| Compound | Symmetry | System | Method | Remark | Isotropic ⁹¹Zr hyperfine coupling a [MHz] |
|---|---|---|---|---|---|
| monoclinic zirconia | - | Hg-for-Zr substitution, charge -1, spin 1/2, about C1 symmetry, nucleus: Zr with 7 O at 2.06 to 2.29 Å, 2.11 Å from the atom with the most spin | PBEsol on HSE06 geometries | this charge is never the stable one; the isotropic part is numerically unsure by about 3 MHz; the isotropic part lacks core polarization | 6.97 |
| HfZrO4 | Pc | Si on Hf's site next to a vacancy of O, polar orthorhombic phase, Hf and Zr in alternate (001) planes, charge +1, spin 1/2, on the O site with 2 Hf and 2 Zr at a mean 2.19 Å, about C1 symmetry, nucleus: Zr with 6 O at 2.06 to 2.27 Å, 3.4 Å from the atom with the most spin | DD-PBE0 on HSE06 geometries | hardly checked against measurements for such a metal; this charge is never the stable one; much of the isotropic part may be the PAW potential's error; the isotropic part is numerically unsure by about 3 MHz; the orbital term is left out, and may be large; the isotropic part lacks core polarization | -1.29 |
| wurtzite AlN | P63mc | Hf on Al's site next to Zr on Al's site, charge -1, spin 1/2, about Cs symmetry, nucleus: Zr with 5 N at 2.11 to 2.67 Å, part of the defect and with the most spin | HSE06 | hardly checked against measurements for such a metal; much of the isotropic part may be the PAW potential's error; the isotropic part is numerically unsure by about 3 MHz; the orbital term is left out, and may be large; the isotropic part lacks core polarization | -0.09 |
| low quartz (silica) | - | Sn–Zr complex (Sn_Si–Zr_Si), charge +1, spin 1/2, about C1 symmetry, nucleus: Zr with 6 O at 1.89 to 2.74 Å, part of the defect, 2.33 Å from the atom with the most spin | DD-PBE0 on HSE06 geometries | the isotropic part is numerically unsure by about 3 MHz; the isotropic part lacks core polarization | 12.3 |
| magnesium oxide | - | Zr-for-Mg substitution, charge 0, spin 1, about D4h symmetry, nucleus: Zr with 6 O at 2.21 to 2.28 Å, part of the defect and with the most spin | PBEsol on HSE06 geometries | hardly checked against measurements for such a metal; a mean over unlike nuclei or directions; much of the isotropic part may be the PAW potential's error; the isotropic part is numerically unsure by about 3 MHz; the orbital term is left out, and may be large; the isotropic part lacks core polarization | 67.9 |
| monoclinic hafnium oxide | P2_1/c | Zr–vacancy complex (Zr_Hf–V_O), charge -1, spin 1/2, on the O site with 4 Hf at a mean 2.20 Å, about C1 symmetry, nucleus: Zr with 6 O at 2.12 to 2.28 Å, part of the defect and with the most spin | DD-PBE0 on HSE06 geometries | hardly checked against measurements for such a metal; much of the isotropic part may be the PAW potential's error; the isotropic part is numerically unsure by about 3 MHz; the orbital term is left out, and may be large; the isotropic part lacks core polarization | 48.1 |
| hexagonal lanthanum oxide | - | N–Zr complex (N_O–Zr_La), charge +3, spin 1/2, on the O site with 4 La at a mean 2.39 Å, about C1 symmetry, nucleus: Zr with 5 O at 2.08 to 2.17 Å and 1 N at 2.25 Å, part of the defect, 2.25 Å from the atom with the most spin | HSE06 | the isotropic part is numerically unsure by about 3 MHz; the isotropic part lacks core polarization | 4.20 |
| zircon-type ZrSiO4 | - | F–vacancy complex (F_O–V_Zr), charge 0, spin 1/2, about C1 symmetry, nucleus: Zr with 8 O at 1.98 to 2.41 Å, 2.41 Å from the atom with the most spin | PBEsol on HSE06 geometries | this charge is never the stable one; the isotropic part is numerically unsure by about 3 MHz; the isotropic part lacks core polarization | 5.91 |